| Crystal | Theory | Remark | Energy at the step's foot relative to the terrace [eV] |
|---|---|---|---|
| Ru monomer at an A step (square microfacet) on Mg(0001) | r2SCAN+rVV10 | the adatom is metastable, as it's lower once it enters or rearranges the surface | -1.250 |
| Sb adatom at a close-packed Ta(110) step | DFT (PBEsol) | - | -0.780 |
| a single Pt adatom at a close-packed step of Al(100) | DFT (PBEsol) | - | -2.111 |
| Pd adatom at a close-packed Pt(100) step | RPBE | - | -0.044 |
| Co adatom at a close-packed Ni(100) step | r2SCAN+rVV10 | - | -0.332 |
| Al monomer at an A step (square microfacet) on Au(111) | r2SCAN+rVV10 | the adatom is metastable, as it's lower once it enters or rearranges the surface | -0.970 |
| a single Hf adatom at an A step (with a square microfacet) of Hf(0001) | r2SCAN+rVV10 | the slab's magnetism may be an artefact | -1.060 |
| Co adatom at a close-packed Nb(110) step | RPBE | functionals disagree on its spin; the slab's magnetism may be an artefact | -0.528 |
| a single Ta adatom at an A step (with a square microfacet) of Pd(111) | DFT (PBEsol) | the adatom is metastable, as it's lower once it enters or rearranges the surface | -1.662 |
| Zn/Cu(111) (single adatom, B step, triangular microfacet) | RPBE | - | -0.419 |
| a single Mg adatom at a B step (with a triangular microfacet) of Ag(111) | RPBE | - | -0.442 |
| a single Au adatom at a B step (with a triangular microfacet) of Re(0001) | DFT (PBEsol) | - | -0.497 |